Computed values

L21 CrCo2Al, +0.8% biaxial strain in the (001) plane / PBEsol / net magnetization: 0.75 μ_B/atom; vs experiment: unstrained CrCo2Al (Fm-3m): saturation moment per atom = 0.388 μB